DFT results

| formula | symmetry | experimental value | functional | result |
|---|---|---|---|---|
| GeTeCl | P-1 | - | r²SCAN+rVV10 shifted to the HSE06 gap | refractive index (589 nm, 20° from c) 2.81; n (λ = 589 nm, E at 56° to b) 2.89; index of refraction at 38° to the a-axis for a wavelength of 589 nm 3.38 |
| AgPuCl4 | C2/m, no. 12 | - | r²SCAN+rVV10 shifted to the HSE06 gap | index of refraction at 10° to the a-axis for a wavelength of 589 nm 1.79; refractive index (589 nm, 21° from c) 1.88; refractive index nb at 589 nm 1.88 |
| MnS2 | C2/m | MnS2 (hauerite, Pa-3): refractive index = 2.69 (single crystal, at 671 nm, lithium light) | r²SCAN+rVV10 shifted to the HSE06 gap | index of refraction at 15° to the a-axis for a wavelength of 589 nm 3.53; refractive index nb at 589 nm 3.98; refractive index (589 nm, 24° from c) 4.15 |
| Tl2F3 | C2/m, no. 12 | - | r²SCAN shifted to the HSE06 gap | refractive index nb at 589 nm 1.91; index of refraction at 43° to the a-axis for a wavelength of 589 nm 1.95; refractive index (589 nm, 34° from c) 2.23 |
| Tl8PaSe6 | R-3, no. 148 | - | r²SCAN+rVV10 shifted to the HSE06 gap | real part of the refractive index at 589 nm with the electric field perpendicular to c 3.11; n (E ∥ c, λ = 589 nm) 3.09 |
| YZnPO | R-3m, no. 166 | - | r²SCAN shifted to the HSE06 gap | real part of the refractive index at 589 nm with the electric field perpendicular to c 2.99; n (E ∥ c, λ = 589 nm) 3.00 |
| K4ICl3 | Cmmm | - | r²SCAN+rVV10 shifted to the HSE06 gap | na(589 nm) 1.63; refractive index nb at 589 nm 1.62; n (E ∥ c, λ = 589 nm) 1.63 |
| C14H18BrClN2 | P-1, no. 2 | - | r²SCAN+rVV10 shifted to the HSE06 gap | refractive index (589 nm, 28° from c) 1.64; n (λ = 589 nm, E at 41° to b) 1.75; index of refraction at 36° to the a-axis for a wavelength of 589 nm 1.84 |
| TaH6C2O2Br3 | P-1 | - | r²SCAN+rVV10 shifted to the HSE06 gap | refractive index (589 nm, 35° from c) 1.87; index of refraction at 27° to the a-axis for a wavelength of 589 nm 1.98; n (λ = 589 nm, E at 29° to b) 2.15 |
| CsAs3O8 | C2/c | - | r²SCAN shifted to the HSE06 gap | refractive index (589 nm, 26° from c) 1.75; refractive index nb at 589 nm 1.76; index of refraction at 48° to the a-axis for a wavelength of 589 nm 1.78 |
| Sr3CaPa2P6 | C2/m | - | r²SCAN+rVV10 shifted to the HSE06 gap | refractive index along c* at a wavelength of 589 nm 3.60; na(589 nm) 4.34; refractive index nb at 589 nm 4.42 |
| WMo3Se4S4 | P3m1 | - | r²SCAN+rVV10 shifted to the HSE06 gap | real part of the refractive index at 589 nm with the electric field perpendicular to c 5.01; n (E ∥ c, λ = 589 nm) 3.32 |